Formula & Case & Functional & Remark & Result \\
\hline
bare amorphous InGaZnO4 & reaction AlCl3 → AlCl2* + Cl* (dissociative adsorption), 1.16 nm² cell & r2SCAN+rVV10 & one patch of a glass that a learned potential made; charges from the smooth valence density & total Bader charge of the atoms that came from the gas (at the transition state) 0.25 e; total Bader charge of the atoms that came from the gas (with the products adsorbed) 0.30 e \\
bare C-type (bixbyite) In2O3(111) & etch step CHF3(g) → CHF2 (on 1 O) + F (on 2 In) (CHF3 breaking its C-F bond), 1.78 nm² cell & r2SCAN+rVV10 & charges from the smooth valence density & Σq_Bader (gas-derived atoms, TS) -0.11 e; q_Bader summed over the atoms from the gas (adsorbed product state) -0.24 e \\
bare C-type (bixbyite) Y2O3(111) & etch step HBr(g) → Br (on 3 Y) + H (on 1 O) (HBr splitting its H-Br bond, starting over Y and O), 1.94 nm² cell & r2SCAN+rVV10 & charges from the smooth valence density & q_Bader summed over the atoms from the gas (adsorbed product state) -0.14 e \\
bare anatase TiO2(101) & etch step COF2(g) → COF (on 1 O and 1 Ti) + F (on 1 Ti) (COF2 breaking its C-F bond), 1.16 nm² cell & r2SCAN+rVV10 & charges from the smooth valence density & q_Bader summed over the atoms from the gas (adsorbed product state) -0.08 e \\
β-Si3N4(0001) with 6.0 OH and 6.0 NH per nm² & etch step (*N)2(*NH)Si(OH) + HF(g) → (*N)2SiF(OH)···*NH2 (HF adding across the Si-N back bond (to *NH)), 1.50 nm² cell & r2SCAN+rVV10 & the surface is metastable, as it has a lower form; charges from the smooth valence density & q_Bader summed over the atoms from the gas (adsorbed product state) -0.34 e \\
α-quartz SiO2(0001) with 9.7 geminal silanols per nm² & etch step (*O)2SiF2 + PF3(g) → (*O)SiF3 + *OPF2 (PF3 breaking the Si-O back bond), 1.44 nm² cell & r2SCAN+rVV10 & charges from the smooth valence density & Σq_Bader (gas-derived atoms, TS) -0.15 e; q_Bader summed over the atoms from the gas (adsorbed product state) -0.09 e \\
monolayer MoS2, with one top S in 16 missing & etch step F2(g) → F (on 1 S) + F (on 3 Mo) (F2 breaking its F-F bond), 1.40 nm² cell & r2SCAN+rVV10 & charges from the smooth valence density & q_Bader summed over the atoms from the gas (adsorbed product state) -1.33 e \\
AlN(10-10) surface passivated with one fluorine atom on every top-layer aluminum and one hydrogen atom on every top-layer nitrogen & etch step *NH + HF(g) → F (on 1 Al) + *NH-H (HF splitting its H-F bond), 0.93 nm² cell & r2SCAN+rVV10 & charges from the smooth valence density & Σq_Bader (gas-derived atoms, TS) -0.21 e \\
amorphous Al2O3 with 7.2 F per nm² & etch step *AlF2 + HCl(g) → *AlF2-Cl + H (on 1 O) (HCl splitting its H-Cl bond), at a site with one Al that starts bonded to F at 1.65, F at 1.72, O at 1.79 and O at 1.82 Å, 1.11 nm² cell & r2SCAN+rVV10 & one patch of a glass that a learned potential made; one site of one small amorphous model; the surface is metastable, as it has a lower form; charges from the smooth valence density & Σq_Bader (gas-derived atoms, TS) -0.05 e; q_Bader summed over the atoms from the gas (adsorbed product state) -0.10 e \\
hydroxylated monoclinic ZrO2(-111), with 4.5 bridging OH per nm² & etch step HF(g) → F (on 1 Zr) + H (on 1 O) (HF splitting its H-F bond, starting over Zr and O), 1.33 nm² cell & r2SCAN+rVV10 & charges from the smooth valence density & q_Bader summed over the atoms from the gas (adsorbed product state) -0.10 e \\
bare rutile SnO2(110) & etch step HCl(g) → Cl (on 1 Sn) + H (on 1 O) (HCl splitting its H-Cl bond, starting over Sn and O), 1.29 nm² cell & r2SCAN+rVV10 & sensitive to the slab's thickness; charges from the smooth valence density & q_Bader summed over the atoms from the gas (adsorbed product state) 0.08 e \\
bare (110) face of InP & reaction PH2C(CH3)3(g) → PHC(CH3)3* + H* (dissociative adsorption; PHC(CH3)3 goes to the In atom and H to the P atom) at two bonded surface atoms (bare In and bare P), 1.47 nm² cell & r2SCAN+rVV10 & charges from the smooth valence density & total Bader charge of the atoms that came from the gas (at the transition state) -0.10 e; total Bader charge of the atoms that came from the gas (with the products adsorbed) -0.68 e \\